First-principles data

| Compound | Symmetry | System | Functional | Remark | Result |
|---|---|---|---|---|---|
| CaMnBi2 intermetallic | P4/nmm | (100) surface plane, film thickness 4.5 Å | PBE | not the ground state | density of states within about 0.2 eV of the Fermi level 0.466 states/eV per atom; largest spin moment on one atom 3.939 μB |
| ordered In0.75Al0.25As | R3m | neutral In vacancy (V_{In}) (site 2 of 3), calculated in a cell of 32 atoms | PBE | - | mean outward shift of the defect site's first shell of neighbours -0.288 Å; largest shift of a host atom 0.370 Å |
| vanadium rhenium silicide (VReSi4) | C2/m | (100) surface plane, film thickness 19.1 Å | PBEsol | - | work function 4.49 eV |
| Ge5SSe2Te2 | Cm | (010) surface plane, film thickness 4.0 Å | HSEsol | - | calculated smallest direct gap 1.940 eV |
| silver bismuth sulfide (AgBiS) | Pnma | (010) surface plane, film thickness 4.4 Å | HSEsol | - | calculated band gap 0.85 eV |
| gold (Au) | - | (311)-oriented slab, ~9 Å thick, outermost Au replaced by Pt | LDA | - | density of states within about 0.2 eV of the Fermi level 0.577 states/eV per atom |
| ordered Mg0.5Zn0.5Se | P3m1 | (11-20) surface plane, film thickness 6.2 Å | PET-OMAD-S (machine-learned potential) | - | surface energy 0.40 J/m2 |
| ordered W0.5Mo0.5Si2 | C2/m | neutral W vacancy (V_{W}), calculated in a cell of 36 atoms | PBE | - | density of states within about 0.4 eV of the Fermi level 0.128 states/eV per atom |
| tantalum diselenide (TaSe2) | - | 2D slab | PBE | - | work function 5.40 eV |
| GeBi2Sb2Te7 | P3m1 | substitutional Zn on the Sb site (Zn_{Sb}) (site 2 of 2), 1 of 6 replaced | rev-vdW-DF2 | - | substitution energy 0.34 eV |
| silver gallium aluminum oxide (Ag2GaAlO4) | P-3m1 | (11-20) surface plane, film thickness 6.0 Å | PBE | - | mean distance to the nearest neighbour 1.907 Å; distance between the film's outermost nuclei 5.276 Å; shortest distance between two atoms 1.793 Å |
| CaMoS2Cl | I-4m2 | (100) surface plane, film thickness 5.7 Å | PBE | doubtful: it includes the strain energy of another functional's geometry | surface energy 0.52 J/m2 |
| magnesium metavanadate (MgV2O6) | C2/m | - | PBEsol0 | - | calculated widest gap near the Fermi level 4.741 eV; calculated gap between filled and empty levels 4.741 eV |
| ordered InP0.5Sb0.5 | P3m1 | (11-20) surface plane, film thickness 8.9 Å | HSE06 | - | calculated band gap 1.55 eV |
| tantalum tungsten carbide (TaW2C3) | Pm | - | PBEsol | - | volume 10.6 Å³/atom |
| 2H-tungsten diselenide | - | neutral Se vacancy (V_{Se}), W-rich limit, 24-atom supercell | PBE+D3(BJ) | - | defect formation energy 2.38 eV |